formula; space group; system; theory; remark; result
c-BN; -; carbon at the nitrogen position; r²SCAN, against HSE06's band edges; -; "depth of the deepest carbon defect level 1.45 eV; defect acceptor level above the valence band edge 1.45 eV"
tetragonal ordered CdSn0.5Si0.5As2; I-4; carbon at the arsenic position; a hydrogen-like model (on r²SCAN+rVV10's band mass); a hydrogen-like estimate; "depth of the deepest carbon defect level 0.02 eV; EA − EV for C 0.02 eV"